DFT results

SrIn2S4 in Cmcm by HSE06 hybrid DFT → computed bandgap energy 1.8 eV
RaBa3Ta2O9 in #143 by r2SCAN meta-GGA → computed bandgap energy 4.0 eV
Rb4CdI6 in #229 by HSE06 hybrid DFT → computed bandgap energy 3.2 eV
GdYI6 in R-3 by r²SCAN+rVV10 → computed bandgap energy 2.2 eV
Th5Ir2In4 in #55 by r2SCAN meta-GGA → computed bandgap energy 0.0 eV
Ca7Fe2O10 in #166 by r2SCAN meta-GGA → computed bandgap energy 1.2 eV
NaYCu2O4 in Cmmm by HSE06 hybrid DFT → computed bandgap energy 2.5 eV
γ-iron(III) oxide-hydroxide in #36 by HSE06 hybrid DFT → computed bandgap energy 3.4 eV
WRh2Zn in #225 by r2SCAN meta-GGA → computed bandgap energy 0.0 eV
ordered Cs0.5Na0.5Sn in #142 by HSE06 hybrid DFT → computed bandgap energy 1.2 eV
RaBa2Cl6 in #164 by HSE06 hybrid DFT → computed bandgap energy 6.7 eV
TlYZrS6 in #12 by HSE06 hybrid DFT → computed bandgap energy 2.0 eV
ordered Sn0.5Ge0.5S in #14 by GW (G₀W₀@r²SCAN) → computed bandgap energy 1.8 eV
mercurous sulphate in #13 by DD-r²SCANH with spin-orbit coupling → computed bandgap energy 4.3 eV
Th2SiO6 in #15 by r2SCAN meta-GGA → computed bandgap energy 4.9 eV
Ca2Co2Si in Immm by r2SCAN meta-GGA → computed bandgap energy 0.0 eV
NaYMgF6 in #143 by HSE06 hybrid DFT → computed bandgap energy 9.6 eV
Li3B13N14 in P21 by r²SCANh → computed bandgap energy 4.5 eV
KNaPd in #62 by HSE06 hybrid DFT → computed bandgap energy 0.3 eV
ordered LuI1.25Cl1.75 in #5 by HSE06 hybrid DFT → computed bandgap energy 4.3 eV
Hg2Mo2O7 in #2 by r²SCANh → computed bandgap energy 3.2 eV
CsCdAlTe3 in #17 by HSE06 hybrid DFT → computed bandgap energy 1.9 eV
K2ZnPb in Cmcm by r²SCAN+rVV10 → computed bandgap energy 0.3 eV
Tl5Lu3Y2O10 in C2/m by HSE06+D3 → computed bandgap energy 2.6 eV